Calculated properties

When F-43m InSb(110) on I-42d ZnSnP2(110) is calculated with r2SCAN+rVV10 with HSE06 band edges, the valence band offset (film relative to the substrate) is 0.42 eV and the conduction band offset (film relative to the substrate) is -1.21 eV.